Computed values

compound & theory & shortest distance across [Å] & interface dipole [eV] \\
\hline
film of Pt(111) on InF$_3$(0001) & r2SCAN+rVV10 & 2.12 & -0.614 \\
film of IrO$_2$(100) on monoclinic Ga$_2$O$_3$(100) & r2SCAN+rVV10 & 1.86 & 0.933 \\
film of Tm(0001) on hexagonal GaN(10-10) & r2SCAN+rVV10 & 2.38 & -0.302 \\
Pm-3m FeCo(110) on Pm-3m BaSnO3(110) & r2SCAN+rVV10 & 1.96 & 0.384 \\
film of Al(100) on Ba$_2$In$_2$O$_5$(100) & r2SCAN+rVV10 & 1.72 & 1.01 \\
film of PtCoO$_2$(01-12) on monoclinic HfO$_2$(11-1) & r2SCAN+rVV10 & 1.87 & 0.170 \\
R-3c LaCuO3(01-12) on Pm-3m SrTiO3(100), fit 3 & r2SCAN+rVV10 & 1.89 & -1.66 \\
film of K(110) on MgO(100), coincidence cell 2 & r2SCAN+rVV10 & 3.58 & 0.477 \\
Pm-3m NiAl(110) on Ia-3 Sc2O3(110) & r2SCAN+rVV10 & 1.84 & 2.26 \\
film of CoAl(110) on ScF$_3$(110) & r2SCAN+rVV10 & 1.95 & -1.66 \\
film of Na(100) on MgO(100), coincidence cell 2 & r2SCAN+rVV10 & 2.76 & 0.757 \\
film of Co$_2$MnSi(110) on ZnSe(110) & r2SCAN+rVV10 & 2.37 & 0.793 \\
film of In(101) on cubic CuI(111)A, coincidence cell 2 & r2SCAN+rVV10 & 2.66 & -0.717 \\
Fm-3m Pt(110) on F-43m BeTe(110) & r2SCAN+rVV10 & 2.31 & 0.536 \\
film of NdPt$_2$(110) on GaP(110) & r2SCAN+rVV10 & 2.33 & -1.30 \\
film of BaAg$_5$(11-21) on AlN(11-20) & r2SCAN+rVV10 & 2.28 & -0.530 \\